r²SCAN+rVV10 run on TDMAZ adsorbed on the bare Cu(100) surface, 0.99 intact molecules per nm² finished: shortest Zr-Cu bond length between adsorbate and surface = 2.90 Å, shortest N-Cu bond length between adsorbate and surface = 2.08 Å, largest Zr-N bond length change upon adsorption = 0.122 Å, largest C-N bond length change upon adsorption = 0.024 Å
r²SCAN+rVV10 run on pristine Ir(111) slab, band of the antisymmetric C-H stretch of CH2 bonded to two Ir (one mode per cell) at the reacting site after the step Me* → CH2* + H* (earlier: Me is adsorbed alone), simulation cell of 1.0 nm² (remark: such values missed their lab check in r2SCAN+rVV10; other bonds also changed, which the equation doesn't show; the product may have lower forms) finished: ν̃_harm = 3062 1/cm, anharmonic frequency (Morse estimate) = 2925 1/cm, harmonic vibrational frequency upon H-to-D isotopic substitution = 2272 1/cm
r²SCAN on r²SCAN+rVV10 geometries run on SiO2(101) (α-cristobalite, single SiOH: 4.9 nm⁻²), O atom (in H3O2Si; bonded to H and O; accepting an H bond from O, donating an H bond to O) of the adsorbed product of the step O-SiH3* + H2O2 → O-SiH2(OOH)* + H2 (earlier: SiH3(NiPr2) binds at O-H and loses NiPr2 as HNiPr2), θ = 0.61 nm⁻² (remark: the product may have lower forms) finished: initial-state Bader charge of O (no core hole) = -0.69 e
PBEsol on HSE06 geometries run on monoclinic hafnium dioxide, C–Nb defect pair (C_{O}–Nb_{Hf}), charge +2, spin 1/2, on the O site with 3 Hf at a mean 2.08 Å, about C1 symmetry, nucleus: Hf with 7 O at 2.02 to 2.24 Å, 3.1 Å from the atom with the most spin finished: ∫(ρ↑ − ρ↓) dV over the atom's Voronoi cell = 0.012 electrons